Compound  Space group  Functional  Density of states N(E) averaged over approximately E_F ± 0.2 eV [states/eV per atom]  Average v_F [10⁵ m/s]
CuGaPt2  P4/mmm  LDA (VWN)  0.198  5.048